First-principles data

According to r2SCAN meta-GGA, the (100) facet of BiCaClS2 (C2/m) (13.2-Å-thick slab) has a computed E_gap of 1.6 eV.

According to HISS+SOC, Cs2PbF6 (P-3m1) has a computed E_gap of 6.8 eV.